DFT results

Zn2SnGeAs4 (Fmm2); r2SCAN meta-GGA; volume per atom: 23.9 Å3/atom
Nb₄W₂Mo₃ (P3̄m1, no. 164); PET-OMat-S (machine-learned potential); volume per atom: 16.9 Å3/atom
stannite Cu₂HgGeS₄; HSE06 hybrid DFT; computed bandgap: 1.18 eV; vs expt.: Cu2HgGeS4 (high-temperature orthorhombic, Pmn21): band gap = 1.6 eV
GeSc₂S₂Te₂ (Imm2, no. 44), ε = +1.5% along [010], all other strain components zero; r2SCAN+rVV10; ΔE vs. the undeformed cell: 2.449 meV/atom; uniaxial stress (+ tensile, − compressive): 2.044 GPa
MgCd₃TeSe₃ (R3m, no. 160); DFT (PBEsol); conduction-band effective mass: 0.09 m0
Mg₂GaVO₆ (R3, no. 146), with the lattice vectors of Mg₂InVO₆; DFT (PBEsol); static k value: 25.4
Al₄GaNP₄ (Imm2, no. 44), -1% uniaxial strain parallel to [001]; GFN1-xTB (tight binding); ΔE vs. the undeformed cell: 0.389 meV/atom; uniaxial stress (+ tensile, − compressive): -0.633 GPa
La₂Ti₂HfZrPt₄ (C222, no. 21); r2SCAN meta-GGA; heat of formation: -0.96 eV/atom
corundum-type In₂S₃; DFT-LDA; computed direct gap E_g,dir: 0.474 eV; vs expt.: In2S3 (β, tetragonal, spinel type, I41/amd): smallest direct gap = 2.03 eV
In₃GaP₂As₂ (Cmm2, no. 35); HSE06 hybrid DFT; computed bandgap: 1.02 eV
CaPdPO6 (P312); DFT (PBEsol); incompressibility: 126 GPa
A15 Mo3Al (Pm-3n), -2% uniaxial strain along [111]; EAM (force field); ΔE vs. the undeformed cell: 4.637 meV/atom; uniaxial stress (+ tensile, − compressive): -4.432 GPa